First-principles data

Formula	Symmetry	Method	Result
Bi6US12	R-3	r2SCAN+rVV10	electrons per atom (filled shells, Bi 6s) 2.0; band centre from the valence band top (filled shells, Bi 6s) -9.79 eV; electrons per atom (filled shells, Bi 6p) 2.1; electrons per atom (filled shells, U 6d) 2.9; electrons per atom (filled shells, U 5f) 2.8; band centre from the valence band top (filled shells, U 5f) -1.05 eV
TiNbVW	F-43m	r2SCAN	electrons per atom (filled shells, W 5d) 5.0; band centre from the Fermi level (filled shells, W 5d) -2.03 eV
NbRhIrGa	I-4m2	r2SCAN	electrons per atom (filled shells, Nb 4d) 4.1; band centre from the Fermi level (filled shells, Nb 4d) -3.71 eV; electrons per atom (filled shells, Rh 4d) 8.3; band centre from the Fermi level (filled shells, Rh 4d) -3.33 eV; electrons per atom (filled shells, Ir 5d) 7.9; band centre from the Fermi level (filled shells, Ir 5d) -3.62 eV
Sr2Al7Sn	P-4m2	r2SCAN	electrons per atom (filled shells, Al 3p) 2.4; band centre from the Fermi level (filled shells, Al 3p) -3.24 eV; electrons per atom (filled shells, Sn 5s) 1.3; band centre from the Fermi level (filled shells, Sn 5s) -7.84 eV; electrons per atom (filled shells, Sn 5p) 2.8; band centre from the Fermi level (filled shells, Sn 5p) -3.81 eV
Zr2Ni2Sn	Cmmm	r2SCAN	electrons per atom (filled shells, Sn 5p) 3.0; band centre from the Fermi level (filled shells, Sn 5p) -3.06 eV
Ba5Si2N6	C2/m	r2SCAN	electrons per atom (filled shells, Ba 5p) 5.9; band centre from the valence band top (filled shells, Ba 5p) -12.69 eV; electrons per atom (filled shells, Si 3p) 1.2; band centre from the valence band top (filled shells, Si 3p) -3.69 eV; electrons per atom (filled shells, N 2p) 4.6; band centre from the valence band top (filled shells, N 2p) -1.98 eV
La4CNF2	P2/m	r2SCAN	electrons per atom (filled shells, La 5d) 1.8; band centre from the Fermi level (filled shells, La 5d) -2.30 eV; electrons per atom (filled shells, La 4f) 0.2; band centre from the Fermi level (filled shells, La 4f) -2.36 eV; electrons per atom (filled shells, C 2p) 3.0; band centre from the Fermi level (filled shells, C 2p) -1.92 eV
Mn2RhPd9	P4/mmm	r2SCAN	electrons per atom (filled shells, Mn 3d) 5.4; band centre from the Fermi level (filled shells, Mn 3d) -2.84 eV; electrons per atom (filled shells, Rh 4d) 8.2; band centre from the Fermi level (filled shells, Rh 4d) -2.39 eV; electrons per atom (filled shells, Pd 4d) 9.3; band centre from the Fermi level (filled shells, Pd 4d) -2.74 eV